Computed values

Task: estimate the r2SCAN+rVV10 result for methanethiol adsorbed on a-HfO2 with an OH site density of 6.7 sites/nm² (1.19 nm² surface unit cell) (remark: one patch of a glass that a learned potential made).
Answer: change in the cell's dipole moment on adsorption (positive if its positive end points outward) 0.07 e Å, zero-point correction to the adsorption energy 0.05 eV and harmonic entropy of adsorption (250 °C, 1 bar) -155 J/(mol K)

Q: What does r2SCAN+rVV10 give for tetrakis(dimethylamido)zirconium adsorbed on clean (100)-oriented TiN surface (1.16 nm² surface unit cell)?
A: The change in the cell's dipole moment on adsorption (positive if its positive end points outward) is 0.20 e Å, the change in work function on adsorption is -0.35 eV, the zero-point correction to the adsorption energy is 0.13 eV and the harmonic entropy of adsorption (250 °C, 1 bar) is -305 J/(mol K).

Q: What does r2SCAN+rVV10 give for (diethylamino)trimethylsilane adsorbed on amorphous SiO2 with 4.1 OH per nm² (1.45 nm² cell) (remark: one patch of a glass that a learned potential made; the slab has a lower form)?
A: The change in the cell's dipole moment on adsorption (positive if its positive end points outward) is 0.51 e Å, the zero-point correction to the adsorption energy is 0.04 eV and the harmonic entropy of adsorption (250 °C, 1 bar) is -206 J/(mol K).

Q: What does r2SCAN+rVV10 give for H2O adsorbed on a full inhibitor layer of butanal (bound by butanal → C4H7O* + ½ H2; 4.0 per nm²) on clean W(110) surface (1.48 nm² surface unit cell)?
A: The change in the cell's dipole moment on adsorption (positive if its positive end points outward) is 0.06 e Å, the change in work function on adsorption is -0.07 eV, the zero-point correction to the adsorption energy is 0.13 eV and the harmonic entropy of adsorption (250 °C, 1 bar) is -167 J/(mol K).